Calculated properties

Formula & Symmetry & System & Functional & Remark & Result \\
\hline
Al/W co-substituted Pca2₁ ZrO$_2$ (Al on 6.25% of cation sites, W on 3.12% of cation sites) & - & zero pressure, single Zr$_{29}$Al$_2$WO$_{64}$ SQS realization, uniform (no nucleation or domain walls) switching via Pbcm with through-plane O displacement past the cations & GGA-PBEsol & the same calculation in r2SCAN+rVV10 missed its lab check; real films switch at far lower fields & E$_c$ (intrinsic, max. path slope, forward) 13.0 MV/cm; backward-switching intrinsic E$_c$, from the steepest gradient of the energy–polarization path 14.0 MV/cm \\
gaseous YI3 & - & name: yttrium triiodide & binary-encounter-Bethe (BEB) theory on G0W0 levels//ωB97X-D3(BJ) & not checked against measurements & total electron-impact ionization cross section at 70 eV 20.7 Å²; total electron-impact ionization cross section at 100 eV 18.8 Å²; total electron-impact ionization cross section at 200 eV 13.6 Å²; total electron-impact ionization cross section at 500 eV 7.45 Å²; total electron-impact ionization cross section at 1000 eV 4.39 Å² \\
orthorhombic yttrium fluoride & - & Re-on-Y substitution & DD-RSH-CAM & this charge state isn't settled & d$_{NN}$(Re–F) at q = +1 1.94 Å; Re off-site displacement, q = +1 0.49 Å; d$_{NN}$(Re–F) at q = 0 1.98 Å; Re off-site displacement, q = 0 0.64 Å; d$_{NN}$(Re–F) at q = -1 2.38 Å; Re off-site displacement, q = -1 0.08 Å \\
Ta5N6 & P63/mcm & Si on N's site & RPBE on r2SCAN geometries & not checked against measurements & Si impurity formation energy, referenced to bulk Si and N$_2$ 3.86 eV \\
clean Ru(0001) surface & - & band of the antisymmetric C-H stretch of CH2 bonded to C and Zn (mixed with the antisymmetric C-H stretch of CH3 bonded to C; one mode per cell) at the reacting site before the step ZnEt* → Zn* + Et* (earlier: ZnEt2 dissociates at its bond to Et), A$_{cell}$ = 1.0 nm² & rev-vdW-DF2 & not checked against measurements & IR intensity per cell with the field normal to the surface 0.1 km/mol \\
Re adatom on bare TaC(100) & - & unreacted adsorbed state & r2SCAN+rVV10 & this method missed its lab check & binding energy relative to the free atom (positive = bound) 4.32 eV \\
Ca/Ta co-substituted Pca2₁ ZrO$_2$ (Ca on 6.25% of cation sites, Ta on 12.5% of cation sites) & - & fully relaxed at zero stress, one Zr$_{26}$Ta$_4$Ca$_2$O$_{64}$ special quasirandom structure, uniform switching path that exchanges the polar and spacer layers & r2SCAN+rVV10 & the band's highest image may be no saddle; another path to the same state is lower & transition-state volume per cation 36.05 Å3; calculated bandgap energy (at the transition state) 4.32 eV \\
isolated TiO$_2$(101) slab of 6 cation layers cleaved from bulk anatase (I41/amd) & - & 2×1 cell with bare faces: 2 Gd substituted for Ti, 1 V_O, 39 Å² cell, dopant layer = 2nd cation layer from the surface & LDA on r2SCAN+rVV10 geometries & the same calculation in r2SCAN+rVV10 missed its lab check & dopant segregation energy ΔE$_{seg}$ from the slab centre (negative when favoured) -0.193 eV per Gd \\
sapphire (alumina) & - & C-on-O substitution paired with a Si-on-Al substitution, charge +1, spin 1, about C1 symmetry, nucleus: Al with 5 O at 1.81 to 1.99 Å and 1 C at 2.18 Å, 2.18 Å from the atom with the most spin & PBEsol on HSE06 geometries & the isotropic part lacks core polarization & a$_{iso}$(²⁷Al) 31.8 MHz; axial part b of the aluminum-27 hyperfine interaction (A∥ = A$_{iso}$ + 2b) 5.96 MHz \\
a single W adatom on Cu(110) under 3% of biaxial compression & - & - & transition-state theory on RPBE with r2SCAN+rVV10's prefactor & not checked against measurements; the adatom is metastable, as it's lower once it enters or rearranges the surface; the adatom is partly embedded, or the surface buckles under it; the prefactor is assumed, and may be tenfold off & adatom hop rate per path along the easy diffusion direction at 25 °C 130000 s⁻¹; adatom hop rate per path along the easy diffusion direction at 100 °C 4.5e+06 s⁻¹; adatom hop rate per path along the easy diffusion direction at 250 °C 2.6e+08 s⁻¹; adatom hop rate per path along the easy diffusion direction at 400 °C 2.5e+09 s⁻¹ \\
amorphous oxide with a metal composition of In:Ga:Zn = 2:1:3 & - & O atom (bonded to 1 In and 3 Zn; 3.15 Å from the defect) at an O vacancy holding one H (charge -1; as H on metal; the missing O was bonded to 2 In and 2 Zn; nearest metals Zn at 1.8 Å, Zn at 1.9 Å, In at 2.4 Å, In at 3.1 Å and Zn at 3.5 Å) & r²SCAN & such values missed their lab check; a learned potential made the glass; the structure isn't a minimum in HSE06; it may ionize in a larger cell; metals trap two of the electrons, and in HSE06 such forms are almost never as stable as charge +1 & C_Q (e²qQ/h) of ¹⁷O -2.06 MHz; electric field gradient asymmetry parameter 0.74 \\
gaseous BMeI2 & - & name: diiodo(methyl)borane & binary-encounter-Bethe (BEB) theory on G0W0 levels//ωB97X-D3(BJ) & not checked against measurements & total electron-impact ionization cross section at 70 eV 15.9 Å²; total electron-impact ionization cross section at 100 eV 14.6 Å²; total electron-impact ionization cross section at 200 eV 10.7 Å²; total electron-impact ionization cross section at 500 eV 5.95 Å²; total electron-impact ionization cross section at 1000 eV 3.52 Å² \\
clean Rh(111) surface & - & Co atom (bonded to N and 3 C) of intact adsorbed Co(CO)3(NO), at a coverage of 1.01/nm² & r2SCAN ΔSCF on r2SCAN+rVV10 geometries & its lab check passed, but had no case like this; its calibration, in a metal, may not carry over; at best metastable, as a reacted form is lower; less sure for a transition metal in a compound & Co 2p3/2 core-level binding energy relative to E$_F$ (calibrated against one experimental peak) 779.08 eV \\
bilayer of GaSe-type GaInS2 (S-In-Ga-S from the bottom) on GaSe-type GaInS2 (S-Ga-In-S from the bottom) midway between AbbA BaaB and AbbA CbbC stacking & - & stacking listed bottom to top, anions in uppercase & LDA & not checked against measurements & energy relative to AbbA BaaB stacking 16.34 meV per unit cell; interlayer separation measured between the facing planes of atoms 3.026 Å \\
interstitial H in amorphous Sn-Zn-O with an Sn/Zn atomic ratio of 1/2 & - & -1 charge state, H–Zn bond lengths 1.67 Å and 1.69 Å, shortest H···O distance 2.60 Å & r²SCAN & a learned potential made the glass; this method's wavenumbers just missed their lab check & highest-frequency H vibrational mode (harmonic) 1597 cm-1; Bader charge of H -0.45 e \\
wurtzite aluminum nitride & - & Hf-on-Al substitution paired with a Li-on-Al substitution, charge +1, spin 1, about Cs symmetry, nucleus: Al with 4 N at 1.87 to 1.91 Å, 1.91 Å from the atom with the most spin, mean of 2 alike & HSE & the isotropic part lacks core polarization & a$_{iso}$(²⁷Al) -12.2 MHz; axial part b of the aluminum-27 hyperfine interaction (A∥ = A$_{iso}$ + 2b) 0.77 MHz \\
indium gallium oxide (amorphous, 1 In per 5 Ga) & - & In atom (neighbours O at 2.11, 2.14, 2.16 and 2.19 Å; H at 2.33 Å; nearest metal Ga at 2.85 Å; 2.17 Å from the defect) with the most spin in its sphere at an O vacancy with one H 2.8 Å away (charge 0; as H on metal; the missing O was bonded to 1 In and 2 Ga; the metals nearest to the vacant site are Ga at 2.1 Å, In at 2.2 Å, Ga at 2.6 Å, In at 2.8 Å and Ga at 3.2 Å) & HSE06 on r2SCAN geometries & not checked against measurements; a learned potential made the glass; this method's Ga and In couplings were 30 to 70% too small in two measured radicals; the isotropic part lacks core polarization; this form is never the stable one in HSE06 & isotropic hyperfine parameter a for In-115 4762 MHz; A$_{min}$(¹¹⁵In) (hyperfine principal value of smallest magnitude) 4679 MHz; principal ¹¹⁵In hyperfine coupling constant of intermediate magnitude 4687 MHz; principal hyperfine parameter A$_{ii}$ of ¹¹⁵In (largest in magnitude) 4919 MHz \\
interstitially incorporated Bi in amorphous W$_{64}$B$_{20}$N$_{16}$ & - & largest-void insertion with ionic relaxation, mean of the per-site values & PBEsol on r2SCAN geometries & the same calculation in r2SCAN missed its lab check; a learned potential made the glass; single hops understate the barrier to diffusion & migration barrier of the lowest-energy single hop, relative to its starting site 4.03 eV; E$_{sol}$ at the TS of the minimum-barrier hop (vs. bulk Bi) 6.80 eV \\
indium zinc oxide (amorphous, 1 In per 2 Zn) & - & In atom (bonded to 6 O; 3.86 Å from the defect) at interstitial H (charge -1; as a hydroxyl; nearest metals Zn at 2.3 Å, In at 2.4 Å, Zn at 2.5 Å, Zn at 2.6 Å and In at 3.1 Å) & r²SCAN & such values missed their lab check, which had only other elements; a learned potential made the glass; it may ionize in a larger cell; metals trap two of the electrons, and in HSE06 such forms are almost never as stable as charge +1; includes a lasting rearrangement of the glass & ¹¹⁵In quadrupolar coupling constant C_Q -167 MHz; electric field gradient asymmetry parameter 0.28 \\
beta-gallium oxide & - & Ca-on-Ga substitution, charge +1, spin 1, on the Ga site with 6 O at a mean 2.00 Å, about C1 symmetry, nucleus: O with 2 Ga at 1.91 to 2.06 Å and 1 Ca at 2.31 Å, with the most spin & DD-PBE0 on HSE06 geometries & - & isotropic hyperfine interaction with the oxygen-17 nucleus -30.0 MHz; anisotropic part b of the ¹⁷O hyperfine interaction (A∥ = a$_{iso}$ + 2b) -62.8 MHz; oxygen-17 quadrupole coupling constant (QCC) -14.2 MHz; spin density integrated over the atom's Voronoi cell 0.846 electrons \\
face-centered cubic gold & - & Ta-vacancy complex, most stable configuration on the diffusion path & r²SCAN & the same calculation in PBEsol missed its lab check & lowest principal value of the force dipole tensor (positive when it dilates the crystal) -7.6 eV; intermediate eigenvalue of the elastic dipole tensor (positive for lattice expansion) -6.9 eV; largest principal value of the elastic dipole tensor (positive for lattice expansion) -6.9 eV \\
non-crystalline HfO$_2$ carrying 6.7 fluorine atoms per nm² of surface & - & surface F atom (bonded to Si of the adsorbate; 1.9 Å below the adsorbate-free surface's top heavy atom) beside reacted Si2Cl6 (split into Cl5FSi2 (with F from the slab, on Hf) and Cl (on Hf)), at a coverage of 0.84/nm² & r2SCAN+rVV10 & one small patch, and a learned potential made the glass; the surface is metastable, as it has a lower form; other products may be lower & surface–adsorbate F–Si bond length 1.60 Å \\
initial complex of ZrH$_3$Cl with BH$_3$ on the gas-phase ligand-exchange pathway to ZrH$_4$ + BH$_2$Cl & - & S = 0 & PBE0-D3(BJ)//ωB97X-D3(BJ) & not checked against measurements & H − H(separated reactants) at 298 K -262.0 kJ/mol \\
amorphous oxide with a metal composition of In:Ga:Zn = 1:1:2 & - & O atom (bonded to 2 In and 1 Zn; 3.20 Å from the defect) at an O vacancy with one H 2.4 Å away (charge -1; as H on metal; the missing O was bonded to 1 In, 1 Ga and 2 Zn; the metals nearest to the vacant site are Zn at 1.5 Å, Zn at 1.6 Å, In at 2.0 Å, Ga at 3.0 Å and Ga at 3.6 Å) & r²SCAN & not checked against measurements; a learned potential made the glass; it may ionize in a larger cell; metals trap two of the electrons, and in HSE06 such forms are almost never as stable as charge +1; includes a lasting rearrangement of the glass; without the cell's charged background, about 0.2 eV higher per unit of positive charge; with the core hole its sign may differ & ΔE$_B$(O 1s, initial state) with respect to the pristine-film O average -0.22 eV; initial-state chemical shift of the O 1s XPS binding energy from the same atom's defect-free value 0.18 eV \\
ditantalum nitride & P$\bar{3}$1m & B interstitial defect, alternative local-minimum site for B (6 Ta, 1 N neighbours, host N displaced off lattice), 2.09 Å from the nearest ideal Ta position & r²SCAN & rough, from a coarse k-mesh & relaxation volume ΔV$_{rel}$ 5.8 Å3 \\
intermediate of the gas-phase protolysis MoCp2Cl2 + N2H4 → Mo(NH2NH)Cp2Cl + HCl & - & singlet state, with the old H-N and the new Mo-N as its only reacting bonds & PW6B95-D3(BJ)//ωB97X-D3(BJ) & not checked against measurements & H − H(separated reactants) at 298 K -34.5 kJ/mol \\
hydrogen-terminated silicon (100)-(2×1) with singly capped dimer atoms, modified by adding 2.5 × 10¹⁴ cm⁻² of HCl & - & recoil ejection of Cl from the surface, kick along the outward normal to the Cl atom, which has 1 Cl-Si bond to the surface and is outermost, 1.18 nm² cell at 0 K, one trajectory after a recoil of 4.792 eV, the departing fragment being the kicked atoms with any ligands that hung on them, less any that have broken away & r2SCAN molecular dynamics & - & rise of the leaving fragment at t = 10.2 fs 0.51 Å; rise of the leaving fragment at t = 22.09 fs 1.04 Å; rise of the leaving fragment at t = 35.26 fs 1.51 Å; rise of the leaving fragment at t = 57.26 fs 2.03 Å; rise of the leaving fragment at t = 118.86 fs 2.52 Å; rise of the leaving fragment at t = 190.52 fs 3.02 Å \\
nitrided SiO2 on Si(001) & - & added N atom (bonded to 3 Si at 1.70 to 1.93 Å; 0.6 Å into the Si from the interface) at a regular Si-Si bond with added N (charge -1; 1.0 Å into the Si from the interface) in a stack & PBEsol ΔSCF on HSE06 geometries & atoms' shifts narrowly missed their lab check; one small model of the interface & N 1s BE (vs. Si VBM, calibrated to one measured peak) 396.23 eV \\
interstitial Si near the interface of Si4O5N2 on Si(001) & - & 1.6 Å deep in the Si from interface 1, bonds to 5 Si at charge +2 vs. 4 Si at charge -1 & HSE & one site in one model; the defect moves or rebonds away from this site; this method missed its lab check & thermodynamic transition level ε(+1/0) relative to the Si valence band maximum 0.35 eV; E$_c$ − E(+1/0), Si 0.78 eV; thermodynamic charge-state transition energy (+1/0) measured from the valence band top of amorphous Si$_4$O$_5$N$_2$ 2.85 eV; energy from the +1/0 transition level up to the amorphous Si$_4$O$_5$N$_2$ CBM 3.15 eV \\
single Fe_ad on TiN(111) + 1 ML O (adlayer at the next N lattice positions) & - & - & r2SCAN+rVV10 & an idealized termination & shortest interatomic distance to O at the equilibrium adsorption site (lowest in energy) 1.94 Å; height h at the preferred adsorption site, above the top atom of the clean surface 1.00 Å; q$_{Bader}$ at the most stable adsorption site 1.15 e; absolute value of the Hirshfeld-projected spin moment on the adatom, most stable site 3.25 μB \\
BH$_3$(ads) → BH$_2$(ads) + H(ads) on Ir(111) at a Cl precoverage of 7.8 nm⁻² & - & lateral cell area: 1.03 nm² & rev-vdW-DF2 & this method missed its lab check on clean surfaces' barriers; the layer rearranges into a higher form than its reference, and a lower one may exist; an adsorbed state may be short-lived; the search may have missed a lower arrangement of the layer; the saddle is mainly another motion than the bond's breaking; further bonds break past the saddle; the top lies below the separated reactants or products & activation energy of the reverse reaction from the separately adsorbed products -0.01 eV \\
Si3≡Si• dangling bond near the HfSiO$_4$/Si(001) interface & - & 0.6 Å into the Si from interface 1, the upper (001) face of Si against HfSiO4, total charge 0, reaction: Si• + H2S → Si-SH + H & r2SCAN + harmonic transition-state theory & one path at one site in one model; a route with other bond changes is lower; the released atom ends up bonded, not free; an end point may not be fully relaxed; more than one step, with one saddle converged; only H's modes are counted; no tunnelling; not checked against measurements & reverse H/D kinetic isotope effect at 125 °C 2.3; reverse H/D kinetic isotope effect at 400 °C 1.7 \\